Simulation summary

Within r2SCAN meta-GGA, Ag7Ge [Fm-3m] is found to have a volume per atom of 17.3 Å³/atom.